orthorhombic K2PbO3 [Cmc2_1] by DD-r2SCANH with spin-orbit coupling -> DD-r2SCANH minimum direct gap minus fundamental gap 0.01 eV
rhombohedral Tl2WO3(TeO3) [R3m] by DD-r2SCANH with spin-orbit coupling -> DD-r2SCANH minimum direct gap minus fundamental gap 0.50 eV
orthorhombic TlVO2(TeO3) [Pna2_1] by DD-r2SCANH with spin-orbit coupling -> DD-r2SCANH minimum direct gap minus fundamental gap 0.02 eV
rhombohedral ordered Na0.5Li0.5NbN2 [R-3m] by DD-r2SCANH with spin-orbit coupling -> DD-r2SCANH minimum direct gap minus fundamental gap 0.34 eV
orthorhombic BiCd2O2(AsO4) [Cmc2_1] by DD-r2SCANH with spin-orbit coupling -> DD-r2SCANH minimum direct gap minus fundamental gap 0.00 eV
Ca2ZnWO6 [P21/c] by DD-r2SCANH with spin-orbit coupling -> DD-r2SCANH minimum direct gap minus fundamental gap 0.02 eV
HfSnS3 [Pnma] by DD-r2SCANH with spin-orbit coupling -> DD-r2SCANH minimum direct gap minus fundamental gap 0.00 eV
tetragonal Mg6SbPN2 [I4/mmm] by DD-r2SCANH with spin-orbit coupling -> DD-r2SCANH minimum direct gap minus fundamental gap 0.00 eV